Calculated properties

## CoNiAs in F-43m, #216, (110) face, film 9.5 angstroms in thickness
r²SCAN results
density of states within about 0.2 eV of the Fermi level: 0.633 states/eV per atom

## Hf5Mn4Ga in P4/mmm, #123, (110) face, film 4.5 angstroms in thickness
r²SCAN results
mean distance to the nearest neighbour: 2.669 Å
distance between the film's outermost nuclei: 2.914 Å
shortest distance between two atoms: 2.643 Å

## PdAl2 in Fm-3m, #225, palladium-site platinum (PtPd), Pt doping level: 12.5%
GGA-PBEsol results
density of states within about 0.4 eV of the Fermi level: 0.393 states/eV per atom

## TiAgCuAl in P4mm, #99, (110) face, film 4.0 angstroms in thickness
r²SCAN results
mean distance to the nearest neighbour: 2.589 Å
distance between the film's outermost nuclei: 2.028 Å
shortest distance between two atoms: 2.474 Å

## CdO in I4/m, neutral Cd vacancy, 24-atom cell, Cd-rich
GGA-PBEsol results
formation energy: 4.59 eV

## TiAl3-type Pd3In in I4/mmm
r²SCAN+SOC results
density of states within about 0.4 eV of the Fermi level: 0.485 states/eV per atom

## CrSeI in P21/m, sheet, 2 layers
DFT-LDA results
remark: doubtful
hole mass (harmonic mean over directions): 0.899 m_e

## AlFe9Si6 in Amm2, close pair
r²SCAN results
remark: doubtful
net spin moment of the cell: 31.14 μB
interaction energy of the pair (negative for attraction): 0.574 eV

## Ti2Ni in Fd-3m, La substituting for Ti (14-fold site), 1 in 16
r²SCAN results
substitution energy: 1.98 eV

## GaAlS3 in Pnma, #62
PET-OMat-S (machine-learned potential) results
remark: without LO-TO splitting
highest zone-center phonon frequency: 421 cm⁻¹

## ordered In0.6Al0.4As0.4Sb0.6 in Cm, #8, aluminum-site zinc (ZnAl) (site 2 of 2), 1 of 6 replaced
PET-OMat-S (machine-learned potential) results
substitution energy: 0.28 eV

## ScGaAl2N4 in Cmmm, Ge substituting for Ga, 1 in 4
r²SCAN results
calculated widest gap near the Fermi level: 2.510 eV
calculated gap between filled and empty levels: 0.000 eV

## CsAgTeCl6 in P312, #149, (11-20) face, film 10.4 angstroms in thickness
GGA-PBEsol results
electron affinity: 4.52 eV

## HfWTi2O8 in P-4m2, #115, tungsten-site molybdenum (MoW), 1 of 4 replaced
GGA-PBEsol results
remark: doubtful
substitution energy: -0.27 eV

## Sc4GeN3 in P63/mmc, #194, germanium-site tin (SnGe), Sn doping level: 16.7%
r²SCAN results
lattice constant a: 3.216 Å
lattice constant c: 24.03 Å
mean distance from the doped site to its 12 nearest neighbours: 3.086 Å
change in volume per atom: 0.921 %

## SrCuGaSi2 in I-4m2, #119, neutral gallium vacancy (VGa), supercell size: 25 atoms
r²SCAN+D4 results
density of states within about 0.4 eV of the Fermi level: 0.246 states/eV per atom